Computed values

At the DFT-PBEsol level, monoclinic In2GaAlSe4 in C2, No. 5 (+3% biaxial strain parallel to (001)) shows a ΔE vs. the undeformed cell of 6.726 meV per atom and an average in-plane normal stress (+ tensile, − compressive) of 1.245 GPa. At the PET-OMat-S+D3(BJ) (machine-learned potential) level, Al3As2Sb in I-4m2 (+0.75% biaxial strain in the (110) plane) shows a ΔE vs. the undeformed cell of 0.753 meV per atom and an average in-plane normal stress (+ tensile, − compressive) of 0.670 GPa. According to DFT-PBEsol, cassiterite (stannic oxide) (+1.6% uniaxial strain parallel to [110]) has a ΔE vs. the undeformed cell of 3.096 meV per atom and a stress along the uniaxial loading direction (positive for tension) of 5.021 GPa. At the GFN1-xTB (tight binding) level, Sn3Si7 in I-4m2 (-1.5% biaxial strain in the (001) plane, other dimensions held) shows a ΔE vs. the undeformed cell of 5.953 meV per atom and an average in-plane normal stress (+ tensile, − compressive) of -2.545 GPa. At the MACE-MPA-0+D3(BJ) (machine-learned potential) level, cubic calcium metasilicate perovskite (+1% uniaxial strain parallel to [001]) shows a ΔE vs. the undeformed cell of 0.879 meV per atom and a stress along the uniaxial loading direction (positive for tension) of 3.016 GPa. According to GFN1-xTB (tight binding), In4P3Sb in Amm2 (-0.75% biaxial strain in the (100) plane) has a ΔE vs. the undeformed cell of 0.923 meV per atom and an average in-plane normal stress (+ tensile, − compressive) of -0.698 GPa. According to DFT-PBEsol, rhombohedral barium orthovanadate in R-3m, No. 166 (+1.5% strain along the [1-100] axis, no transverse cell relaxation) has a ΔE vs. the undeformed cell of 1.163 meV per atom and a stress along the uniaxial loading direction (positive for tension) of 1.573 GPa. According to SevenNet-0 (machine-learned potential), delta-tungsten mononitride in P-6m2, No. 187 (+2% biaxial strain parallel to (10-10)) has a ΔE vs. the undeformed cell of 14.72 meV per atom and an average in-plane normal stress (+ tensile, − compressive) of 11.06 GPa. At the PBEsol+D3(BJ) level, orthorhombic RbKBr2F2 in Cmcm, No. 63 ((100) in-plane biaxial strain of +3%, no out-of-plane cell relaxation) shows a ΔE vs. the undeformed cell of 9.572 meV per atom and an average in-plane normal stress (+ tensile, − compressive) of 1.973 GPa. At the DFT (r2SCAN) level, trigonal Ga2NAs in P3m1, No. 156 ((11-20) in-plane biaxial strain of +1.5%, no out-of-plane cell relaxation) shows a ΔE vs. the undeformed cell of 5.136 meV per atom and an average in-plane normal stress (+ tensile, − compressive) of 3.343 GPa. At the DFT (r2SCAN) level, tetragonal SiGe7 in P-4m2, No. 115 (-2% uniaxial strain parallel to [110]) shows a ΔE vs. the undeformed cell of 3.037 meV per atom and a stress along the uniaxial loading direction (positive for tension) of -2.139 GPa. At the r²SCAN+D3(BJ) level, ZrSn2S4Se2 in P3m1 (-1.5% uniaxial strain along [11-20]) shows a ΔE vs. the undeformed cell of 2.073 meV per atom and a stress along the uniaxial loading direction (positive for tension) of -1.879 GPa. According to DFT (r2SCAN), rhombohedral CaHgI2 in R-3m, No. 166 (+1.5% biaxial strain parallel to (11-20)) has a ΔE vs. the undeformed cell of 0.975 meV per atom and an average in-plane normal stress (+ tensile, − compressive) of 0.235 GPa. According to PET-OMat-S (machine-learned potential), zincblende magnesium selenide in F-43m, No. 216 ((001) in-plane biaxial strain of +3%, no out-of-plane cell relaxation) has a ΔE vs. the undeformed cell of 13.62 meV per atom and an average in-plane normal stress (+ tensile, − compressive) of 2.540 GPa. According to DFT-PBEsol, hexagonal RbYS2 in P6_3/mmc, No. 194 ((10-10) in-plane biaxial strain of +2.25%, no out-of-plane cell relaxation) has a ΔE vs. the undeformed cell of 8.648 meV per atom and an average in-plane normal stress (+ tensile, − compressive) of 2.215 GPa. According to MACE-MPA-0 (machine-learned potential), tetragonal molybdenum monoboride in I4_1/amd, No. 141 ([110], [001] shear strain component = +0.75%) has a ΔE vs. the undeformed cell of 0.436 meV per atom and a shearing stress of 1.804 GPa. At the DFT-PBEsol level, cubic Fr2AgGaF6 in Fm-3m, No. 225 (+0.75% biaxial strain parallel to (111)) shows a ΔE vs. the undeformed cell of 0.423 meV per atom and an average in-plane normal stress (+ tensile, − compressive) of 0.513 GPa. According to r²SCAN+D4, rhombohedral In2Al3As3P2 in R3m, No. 160 (+1% biaxial strain parallel to (0001)) has a ΔE vs. the undeformed cell of 2.372 meV per atom and an average in-plane normal stress (+ tensile, − compressive) of 1.577 GPa. According to DFT (r2SCAN), Li3TaSe2Te2 in Cmm2 (+1.5% uniaxial strain along [010], other dimensions held) has a ΔE vs. the undeformed cell of 0.406 meV per atom and a stress along the uniaxial loading direction (positive for tension) of 0.257 GPa. At the DFT-PBEsol level, rhombohedral yttrium orthoaluminate in R-3c, No. 167 (+1.2% biaxial strain parallel to (0001)) shows a ΔE vs. the undeformed cell of 4.158 meV per atom and an average in-plane normal stress (+ tensile, − compressive) of 5.760 GPa. At the DFT-PBEsol level, pyroxene-type BiGaO3 (+2.4% strain along the [001] axis, no transverse cell relaxation) shows a ΔE vs. the undeformed cell of 2.430 meV per atom and a stress along the uniaxial loading direction (positive for tension) of 2.298 GPa. At the MEAM (force field) level, beta-NiMn (+1.6% uniaxial strain parallel to [110]) shows a ΔE vs. the undeformed cell of -3.589 meV per atom and a stress along the uniaxial loading direction (positive for tension) of -2.344 GPa. According to DFT-PBEsol, trigonal InAl2NAs2 in P3m1, No. 156 (-1% biaxial strain parallel to (0001)) has a ΔE vs. the undeformed cell of 2.249 meV per atom and an average in-plane normal stress (+ tensile, − compressive) of -1.768 GPa. According to DFT-PBEsol, tetragonal Fr2NbSeCl5 in I4mm, No. 107 (+1.5% uniaxial strain parallel to [001]) has a ΔE vs. the undeformed cell of 0.237 meV per atom and a stress along the uniaxial loading direction (positive for tension) of 0.147 GPa.